{"formula": "Ge3 La2 Zn6", "sg": "P-62m", "xc": "DFT-r2SCAN", "average second-order on-site IFC of La atoms [N/m]": 112, "average second-order on-site IFC of Zn atoms [N/m]": 75, "average second-order on-site IFC of Ge atoms [N/m]": 126}